DFT results

Task: estimate the HSE06 hybrid DFT result for W on Hf's site next to a vacancy of O in monoclinic HfO2 in P21/c (on the O site with 3 Hf neighbours at a mean 2.08 Å, net spin 2 μB at charge 0 and 3 μB at charge -1, in a metastable form at charge 0) (remark: the host also self-traps holes; such values missed their lab check).
Answer: PL FWHM (0 K, hole capture, initial charge -1) 0.53 eV